First-principles data

Within HSE06, B-site Mg paired with N-site O in hexagonal BN (measured cell parameters, net charge +1, electron spin 1/2, defect symmetry close to Cs) is found to have a total spin-up minus spin-down population of the B atoms of 0.03 electrons, a total spin-up minus spin-down population of the Mg atoms of 0.00 electrons, a total spin-up minus spin-down population of the N atoms of 0.98 electrons and a total spin-up minus spin-down population of the O atoms of 0.00 electrons.